Computed values

F in bcc W at the Σ = 3 symmetric tilt boundary, GB plane (112), rotation axis [1-10], one solute atom per 0.74 nm² by RPBE (remark: only its sign in r2SCAN was checked against measurements) => Rice-Wang change in the work of separation per solute atom (negative if embrittling) (solute at its most stable site on either fracture surface) -5.85 eV
Zn at the Σ5 (001) twist grain boundary in bcc Mo, one solute atom per 0.99 nm² by RPBE (remark: only its sign in r2SCAN was checked against measurements) => Rice-Wang change in the work of separation per solute atom (negative if embrittling) (solute at its most stable site on either fracture surface) -1.25 eV
W at the fcc Cu Σ9 (221)[1-10] symmetric tilt GB, one solute atom per 0.77 nm² by GGA-PBEsol (remark: only its sign in r2SCAN was checked against measurements) => Rice-Wang change in the work of separation per solute atom (negative if embrittling) (solute at its most stable site on either fracture surface) 0.00 eV
interstitial F at the coincidence interface of tetragonal MoSi2(110) with Ti(0001), one solute atom per 0.71 nm², matched at 4:9 surface cells, rotated by 0.1°, Ti strained by 2.8% and 2.5% by r²SCAN (remark: this method missed its lab check; an idealized interface, with no sites tried inside the Ti; the conductor would break within itself first) => Rice-Wang change in the work of separation per solute atom (negative if embrittling) (solute on the Ti fracture surface) -2.19 eV, change in the work of separation per area (solute on the Ti fracture surface) -0.50 J/m²
manganese segregated at the Cu(111)∥C-terminated 3C-SiC(-1-1-1) coincidence interface, one solute atom per 0.72 nm², matched at 13:9 surface cells, rotated by 13.9°, SiC strained by -1.4% and -1.4% by GGA-PBEsol (remark: the same calculation in r2SCAN missed its lab check; an idealized interface, with no sites tried inside the SiC) => Rice-Wang change in the work of separation per solute atom (negative if embrittling) (solute on the Cu fracture surface) 0.76 eV
C impurity at the coincidence-matched Ru(0001)/bilayer-graphene heterointerface, one solute atom per 0.82 nm², matched at 13:16 surface cells, rotated by 13.9°, graphene strained by -1% and -1% by r2SCAN+rVV10 (remark: the same calculation in r2SCAN missed its lab check; an idealized interface, with no sites tried inside the graphene; may not be fully relaxed) => Rice-Wang change in the work of separation per solute atom (negative if embrittling) (solute on the Ru fracture surface) -1.50 eV, change in the work of separation per area (solute on the Ru fracture surface) -0.29 J/m²
cobalt at the coincidence-lattice interface of rhodium (111) with the (0001) face of β-phase Si3N4, one solute atom per 1.56 nm², matched at 25:3 surface cells, rotated by 30°, Si3N4 strained by 2% and 2% by r²SCAN (remark: this method missed its lab check; an idealized interface, with no sites tried inside the Si3N4; the host has moments that may be an artifact) => Rice-Wang change in the work of separation per solute atom (negative if embrittling) (solute on the Rh fracture surface) 0.04 eV, change in the work of separation per area (solute on the Rh fracture surface) 0.00 J/m²
interstitial fluorine at the coincidence interface joining the (110) face of tetragonal MoSi2 to the tantalum-terminated (0001) face of TaN in the WC structure, one solute atom per 0.71 nm², matched at 4:9 surface cells, rotated by 0.1°, TaN strained by 2.8% and 2.5% by r²SCAN (remark: this method missed its lab check; an idealized interface, with no sites tried inside the TaN; the host has moments that may be an artifact; the conductor would break within itself first) => Rice-Wang change in the work of separation per solute atom (negative if embrittling) (solute on the MoSi2 fracture surface) -2.25 eV, change in the work of separation per area (solute on the MoSi2 fracture surface) -0.51 J/m²